Simulation summary

| Crystal | Symmetry | Method | E_form [eV per atom] |
|---|---|---|---|
| Ba2BiTaO6 | P4/mmm, No. 123 | PBEsol | -2.45 |